First-principles data

| Compound | Space group | System | Theory | Result |
|---|---|---|---|---|
| MnLaSbO(110) surface | P4/nmm | top layer a half-occupied layer of MnO, then LaSb | DFT (r2SCAN) | Δz of surface Mn (positive away from the slab center) -0.12 Å; Δz of surface O (positive away from the slab center) -0.40 Å |
| DyNa$_3$Cl$_6$ | P2$_1$/c | Dy-on-Na antisite, 4e site at (0.21, 0.09, 0.74), most favorable growth conditions for the defect | r²SCAN+rVV10 with HSE06 band edges | formation energy (charge +2, Fermi level at VBM) -8.86 eV; formation energy (charge +1, Fermi level at VBM) -3.95 eV; formation energy (charge 0, Fermi level at VBM) 1.49 eV; formation energy (charge -1, Fermi level at VBM) 7.68 eV; formation energy (charge -2, Fermi level at VBM) 14.60 eV |